Experimentally, BiCuS2 (Pnma) has a band gap of 1.65 eV (approximate value). BiCuS2 [Fdd2, no. 43] was studied in vdW-DF3-opt1 (remark: doubtful: the gap is so narrow that the bands may be crossed or inverted), where its calculated Eg (direct) equals 0.550 eV.